Calculated properties

1. HfZrO4 (HZO) in Pc, #7, Al-F pair (Al_Hf–F_O), ordered alloy, lowest-energy configuration for each charge state: r2SCAN (remark: one charge would lose its carrier to a band; not checked against measurements) transition level ε(−/2−) measured from the VBM 4.65 eV, rate of change with pressure of ET − EV for the (-1/-2) level 17 meV/GPa, pressure dependence of the (-1/-2) level depth below EC, d(EC − ET)/dP -4 meV/GPa
2. Ru interstitial in a-Ta3N5, averaged over the lowest-energy site in each cell: r2SCAN (remark: not checked against measurements; a learned potential made the glass) transition level ε(4+/3+) measured from the VBM 0.35 eV, transition level ε(3+/2+) measured from the VBM 0.66 eV